First-principles data

When a neutral vacant magnesium site in MgHgS2 (#166) (28-atom cell, chemical potentials of the pure elements) is calculated with DFT (r2SCAN), the E_form is 6.3 eV.

We ran HISS+SOC on the (001) surface of LiBaGaP2 (C2/m) (8.3 Å film) (remark: doubtful: it includes the strain energy of another functional's geometry) and found that its surface energy σ is 0.5 J/m2.

We ran DFT (r2SCAN) on lead replacing aluminum in Hf3AlN (#63) (substituted fraction x = 1/6) and found that its unit cell dimension a is 3.316 Å, its b is 11.43 Å, its cell length c is 8.889 Å, its average bond length at the dopant site (8 nearest neighbors) is 2.945 Å and its relative change in mean atomic volume is 1.339 %.

When Co3CuAl4 (#123) is calculated with BEEF-vdW (remark: doubtful: it includes the strain energy of another functional's geometry), the formation energy is -0.5 eV atom⁻¹.